Simulation summary

r2SCAN with HSE06 band edges gives a Cd-site vacancy in rhombohedral Na4CdU3N8 in R-3m (remark: further charges may be stable) a N_unpaired (q = +4) of 0.00, a N_unpaired (q = +3) of 1 and a N_unpaired (q = -2) of 0.00.

r2SCAN with HSE06 band edges gives interstitial Cu in LaHPo in P-6m2 a N_unpaired (q = +2) of 1 and a N_unpaired (q = +1) of 0.00.

r2SCAN+rVV10 with HSE06 band edges predicts that a Ge self-interstitial in monoclinic PdGeS3 in C2/m has a N_unpaired (q = +2) of 0.00, a N_unpaired (q = +1) of 1 and a N_unpaired (q = 0) of 0.00.

r2SCAN with HSE06 band edges predicts that a Si atom occupying a Ga lattice site in hexagonal Ga2S3 in P61 (crystallographic site 6a located at 0.02, 0.36, 0.66) has a N_unpaired (q = +1) of 0.00, a N_unpaired (q = 0) of 1 and a N_unpaired (q = -1) of 0.00.

r2SCAN with HSE06 band edges predicts that a Ta self-interstitial in monoclinic AlTaO4 in C2/m has a N_unpaired (q = -1) of 0.00.

r2SCAN with HSE06 band edges predicts that a Te self-interstitial in tetragonal Be4Te3Se in P-4m2 (remark: further charges may be stable) has a N_unpaired (q = +1) of 1, a N_unpaired (q = 0) of 0.00 and a N_unpaired (q = -2) of 0.00.

r2SCAN with HSE06 band edges predicts that a Mg atom occupying a Ga lattice site in hexagonal Ca6GaN5 in P63/mcm (remark: further charges may be stable) has a N_unpaired (q = 0) of 1 and a N_unpaired (q = -1) of 0.00.

r2SCAN with HSE06 band edges gives Zr on Sc's site in AgScSe2 in P-3m1 a N_unpaired (q = +1) of 0.00 and a N_unpaired (q = 0) of 1.

r2SCAN with HSE06 band edges gives a La antisite on the Mg site in hexagonal La3MgAlS7 in P63 (remark: further charges may be stable) a N_unpaired (q = +1) of 0.00 and a N_unpaired (q = 0) of 1.

r2SCAN+rVV10 with HSE06 band edges gives a Te antisite on the Hg site in orthorhombic HgCd2Te3 in Cmc21 a N_unpaired (q = +2) of 0.00, a N_unpaired (q = +1) of 1, a N_unpaired (q = 0) of 0.00 and a N_unpaired (q = -2) of 0.00.

r2SCAN with HSE06 band edges gives a vanadium atom occupying a Sc lattice site in orthorhombic ScNbO4 in Pnc2 a N_unpaired (q = +2) of 0.00, a N_unpaired (q = +1) of 1, a N_unpaired (q = 0) of 2 and a N_unpaired (q = -1) of 3.

r2SCAN with HSE06 band edges predicts that a Te-site vacancy in wurtzite BeTe (remark: further charges may be stable) has a N_unpaired (q = +2) of 0.00, a N_unpaired (q = +1) of 1, a N_unpaired (q = 0) of 0.00 and a N_unpaired (q = -2) of 0.00.